Simulation summary

crystal & symmetry & functional & energy release (−ΔE) on reactive uptake of H$_2$ [eV per molecule] & first-step gravimetric H$_2$ capacity [%] \\
\hline
FeB-type TiSi & Pnma & r²SCAN & 0.09 & 1.33 \\